Calculated properties

[r2SCAN+rVV10] OH-terminated α-cristobalite SiO2(101) bearing 4.9 single Si–OH groups per square nanometer, surface Si atom (bonded to 4 O, and to N of the adsorbate; 1.2 Å below the adsorbate-free surface's top heavy atom) beside the adsorbed product of the step O-AlMe2* + N2H4 → O-AlMe(NHNH2)* + CH4 (earlier: AlMe3 monomer binds at O-H and loses Me as CH4), coverage 0.61 × 10¹⁴ cm⁻² (remark: the product may have lower forms): shortest bond length Si-O = 1.62 Å, longest bond length Si-O = 1.74 Å, bond length Si-N (to the adsorbate) = 2.07 Å